Calculated properties

1. an adatom of Al on free-standing monolayer PdSe2 (pentagonal): HSE06 (remark: depends on the cell's size; a hybrid suits the metal reservoir poorly; not checked against measurements) formation enthalpy of the neutral defect with respect to fcc Al 0.09 eV
2. monoclinic ZrO₂ of space group P21/c doped with Gd (3.12% of cation sites) and Ga (3.12% of cation sites), compensated by vacancies on 1.56% of O sites, no applied stress, one SQS realization with cell contents Zr₃₀GdGaO₆₃: HSE06 on r2SCAN+rVV10 geometries (remark: not checked against measurements; 4f levels left out) shift of the highest occupied level from its position in the polar Pca2_1 phase, using anion alignment -0.03 eV, ΔEC relative to the polar Pca21 phase (aligned at the anions) 0.12 eV
3. loss of H from the side group of cyclo[C(C(CH₂)(CH₃))CHCHC(CH₃)(O)CHCH]* to the surface, giving cyclo[C(C(CH)(CH₃))CHCHC(CH₃)(O)CHCH]* + H*, on Ru(10-11): RPBE//rev-vdW-DF2 (remark: not checked against measurements) ΔE_rxn (species adsorbed separately) 0.02 eV
4. reaction NH₃* + F* → NH₂* + HF* on the Ir(111) surface: RPBE//rev-vdW-DF2 (remark: a lower minimum lies just before the saddle) reaction barrier referenced to the separately adsorbed reactants 0.76 eV